compound; space group; system; functional; zero phonon line (hole capture at charge +1) [eV]; relaxation energy (hole capture at charge +1) [eV]; mean phonon energy (hole capture at charge +1) [meV]; lower bound on the Huang Rhys factor (hole capture at charge +1); classical barrier to nonradiative capture (hole capture at charge +1) [eV]; emission peak if radiative (hole capture at charge +1) [eV]
alpha-AlF3; #167; point defect Fe(i); r2SCAN with HSE06 band edges; 5.97; 1.44; 67; 21.5; 3.55; 4.52